Calculated properties

| Formula | Space group | Functional | Reflectivity at 450 nm [%] | Reflectivity at 550 nm [%] | Reflectivity at 633 nm [%] | Reflectivity at 650 nm [%] |
|---|---|---|---|---|---|---|
| LaIrGeSi2 | I4mm | DFT-r2SCAN | 49 | 50 | 55 | 55 |
| GdRh3B2 | P6/mmm | DFT-r2SCAN | 44 | 49 | 56 | 57 |